With LDA on r²SCAN+rVV10 geometries, we obtain for anatase TiO₂ (101) (bulk I41/amd, free-standing slab, 6 cation layers) (2x1 cell, bare film, Nd-doped at 2 Ti sites with 1 O vacancy, cell area 39 Å², dopants in the 2nd cation layer) (remark: not checked against measurements; includes a move of the O vacancy to the surface) a solution energy (taking up hexagonal Nd2O3 and giving off rutile TiO2) of 0.733 eV per Nd and a ΔE_vac(doped) − ΔE_vac(undoped) with ΔE_vac taken as dopant-side face minus far face of -0.23 eV.